Simulation summary

Crystal; Symmetry; Theory; Remark; Maximum zone-center phonon frequency (no LO-TO splitting) [1/cm]
Ba2LaZn2TaO8; P4/mmm; r2SCAN meta-GGA; without LO-TO splitting; 738
InRuF6; R-3; r2SCAN meta-GGA; without LO-TO splitting; 594
B7Na3O12; P-1, #2; r2SCAN meta-GGA; without LO-TO splitting; 1496
SrTe4Y2; P2/m, #10; r2SCAN+rVV10; without LO-TO splitting; 191